the second transition state in the aqueous oxidation of the Si-Si bond of Si(SiH3)(PH2)(OH)-SiH3 (a cluster model of silicon with phosphorus) by H2O2 (3 further explicit waters, etchant at 1 mol/L, multistep oxidation; at this point: Si-O forms, Si-Si breaks, O-O breaks and 2 H transfers) was studied in B3LYP-D4/C-PCM, where its Si–Si distance to the leaving group equals 2.452 Å and its magnitude of the imaginary vibrational frequency equals 172 cm-1.

The carbon-nitrogen pair (C_i–N_i) in 4H-silicon carbide (4H polytype, charge -1, on the C site with 4 Si at 1.89 Å, atom: C with 2 C at 1.52 to 1.56 Å and 2 Si at 1.72 to 1.97 Å, part of the defect) was studied in HSE06 ΔSCF on r2SCAN geometries (remark: such values missed their lab check), where its C 1s BE shift referenced to the mean over C sites in the pristine host equals -1.14 eV.

gaseous Mn2(CO)10 (name: dimanganese decacarbonyl) was studied in ωB97X-D3(BJ), where its zero-point energy equals 2.431 eV.

O on Sb's site at the coherent twin boundary on (111) in GaSb (F-43m) (a rotation twin, charge +1) was studied in PBEsol on r2SCAN geometries (remark: not checked against measurements), where its dopant segregation energy at the site closest to the fault plane, taken from the side of the polar fault with the lower dopant energy, negative values meaning segregation is favored equals -0.070 eV.